Calculated properties

We ran DFT (LDA) on trigonal Ca₃Mg₆Sb₂PAs₃ (space group P31m) (remark: doubtful: it includes the strain energy of another functional's geometry) and found that its mixing energy relative to CaMg₂PAs and CaMg₂SbAs in the P3m1 structure is 3.636 meV per atom.